DFT results

At the SevenNet-0 (machine-learned potential) level, LuNiAs [P63/mmc] shows an enthalpy of formation of -1.01 eV atom⁻¹.

At the PET-OMat-S (machine-learned potential) level, SnGe5Si2 [Cmm2] (biaxially strained by +4.5% in the (001) plane) shows a strain energy Es of 29.71 meV atom⁻¹ and a mean in-plane normal stress in the tension-positive convention of 4.059 GPa.

According to GGA-PBEsol, InAl4N5 [R-3m] (-1.6% biaxial strain in the (0001) plane) has a strain energy Es of 9.632 meV atom⁻¹ and a mean in-plane normal stress in the tension-positive convention of -10.66 GPa.

According to DFT-LDA, KAgF2 [R-3m] has a V/N of 18.6 Å3/atom.

According to PET-MAD-S 1.6+D3(BJ) (machine-learned potential), VRhSn [F-43m] has a V/N of 17.9 Å3/atom.

At the r²SCAN level, NaGaAs [C2/m] (biaxially strained by -2% in the (001) plane) shows a frequency of the lowest Γ-point optical mode (negative values denote imaginary frequencies) of 81.76 cm^-1.

At the r²SCAN level, SbP3 [R32] (with the lattice vectors of AsP3) shows a density of states N(E) averaged over approximately EF ± 0.2 eV of 0.383 states/eV per atom and an average vF of 4.474 10⁵ m/s.

At the AFQMC level, Sr2SCl2 [R-3m] shows a cohesive energy (E_coh) of 4.470 eV atom⁻¹.

At the HSE level, BeAg2PbTe3Se [P1] shows a V/N of 29.5 Å3/atom.

At the r²SCAN level, LaCaSi4 [P6/mmm] shows a density of states N(E) averaged over approximately EF ± 0.2 eV of 0.484 states/eV per atom, a ħω_p (directional average) of 4.798 eV, a free-carrier plasma energy in the ab plane of 5.430 eV, a bare c-axis plasma frequency ωp,c of 3.175 eV, a direction-averaged ρλ of 14.57 10⁻¹⁶ Ω m² and a bulk resistivity × MFP, basal plane of 11.68 10⁻¹⁶ Ω m².

According to vdW-DF-cx, W2SeS2Te [Cm] has a computed band gap Eg of 0.53 eV.

At the r2SCAN+rVV10 level, SrCdOSe [P63mc] shows a hole effective mass (harmonic mean over directions) of 0.440 m_e.

At the HSE12s level, P2Se3 [P-3m1] shows a computed band gap Eg of 0.45 eV.

According to HSEsol, NaCl has a computed band gap Eg of 6.41 eV. Experimentally, it has a band gap of 8.5 eV (NaCl structure, approximate value).

According to WC, CsGeSb [P3m1] (remark: without LO-TO splitting) has an ω_max(Γ) of 202 cm^-1.

According to HISS, Sc4PN3 [Pm-3m] has a bulk modulus B of 172 GPa.

At the DFT-LDA level, HgTl2F2 [I4/mmm] shows a V/N of 21.9 Å3/atom.

At the G0W0+BSE level, tetragonal ZrO2 (biaxially strained by -2% in the (100) plane) shows a BSE refractive index at 589 nm of 2.353. In experiments on ZrO2 (tetragonal, P42/nmc), the refractive index is 2.05 (film, visible region, approximate).

According to HSE, VTaO5 [C2/c] has an average of the 6 shortest interatomic distances from the Ta site of 1.975 Å.

At the GGA-PBEsol level, NbNi2Zn3 [P4/mmm] shows a frequency of the lowest Γ-point optical mode (negative values denote imaginary frequencies) of 119.4 cm^-1.

At the HISS level, ScMoV4 [F-43m] (with the lattice vectors of ScMoCr4) shows a frequency of the lowest Γ-point optical mode (negative values denote imaginary frequencies) of -135.1 cm^-1.

According to r²SCAN, HfV3C2N2 [P3m1] (with the lattice vectors of HfTa3C2N2) has a magnetization M of 0.44 μB/atom.

At the r²SCAN level, BaTiO3 [Amm2] (+0.75% shear strain between [001] and [010]) shows a computed Eg (direct) of 3.086 eV. As measured, unstrained BaTiO3 (P4mm) has a smallest direct gap of 3.05 eV (298 K, optical absorption).

At the PET-OMAD-S+D3(BJ) (machine-learned potential) level, AlAg2InO4 [P-3m1] shows a bulk modulus B of 146 GPa.

At the BEEF-vdW level, Ta2WN3 [Cm] shows a density of states N(E) averaged over approximately EF ± 0.2 eV of 0.352 states/eV per atom.

According to N12, Pb4CdSnTe6 [P-3m1] has a V/N of 32.5 Å3/atom.

According to PET-MAD-S 1.6 (machine-learned potential), ZnCN2 [R-3m] (biaxially strained by -0.8% in the (11-20) plane) has a strain energy Es of 1.114 meV atom⁻¹ and a mean in-plane normal stress in the tension-positive convention of -2.166 GPa.

At the r²SCAN level, Li2TaNbO6 [Amm2] (biaxially strained by -0.5% in the (001) plane) shows a computed band gap Eg of 3.93 eV.

At the DFT-LDA level, ScAlO3 [R-3c] shows an enthalpy of formation of -3.63 eV atom⁻¹.

According to PET-OMat-S (machine-learned potential), InGaAlSb3 [Pmm2] has a bulk modulus B of 43 GPa.

According to HSE, HfMoVN3 [Imm2] (remark: doubtful: a missing or small moment may come from starting with too little spin, or none) has an enthalpy of formation of -0.94 eV atom⁻¹.

At the GGA-PBEsol level, CoSnSi [P21/m] shows a frequency of the lowest Γ-point optical mode (negative values denote imaginary frequencies) of 96.57 cm^-1, an e-ph coupling constant of 0.352 and a mean free path of electrons at 300 K of 7.095 nm.